| Formula | Space group | Functional | Calculated band gap [eV] |
|---|---|---|---|
| YSc3Al4Ge4 | Cm | N12 | 0.00 |